HSE run on monoclinic hafnium oxide [#14], Nb substituting for Hf neighboring Y substituting for Hf, charge +1, spin 1/2, about C1 symmetry, nucleus: O with 2 Hf at 2.14 to 2.16 Å and 1 Y at 2.37 Å, with the most spin finished: smallest-magnitude principal value of the ¹⁷O hyperfine tensor = 74.7 MHz, oxygen-17 hyperfine interaction tensor eigenvalue with the middle absolute value = 75.2 MHz, principal component of A(¹⁷O) with the largest absolute value = -282 MHz, core-polarisation term of the isotropic ¹⁷O HFCC = 101 MHz
HSE run on monoclinic ZrO2 [P21/c], Ti on Zr's site next to a vacancy of O, charge -1, spin 1/2, on the O site with 3 Zr at a mean 2.09 Å, about C1 symmetry, nucleus: O with 2 Zr at 2.03 to 2.05 Å and 1 Ti at 2.06 Å, 2.06 Å from the atom with the most spin finished: smallest-magnitude principal value of the ¹⁷O hyperfine tensor = 1.60 MHz, oxygen-17 hyperfine interaction tensor eigenvalue with the middle absolute value = 5.99 MHz, principal component of A(¹⁷O) with the largest absolute value = 7.58 MHz, core-polarisation term of the isotropic ¹⁷O HFCC = -0.69 MHz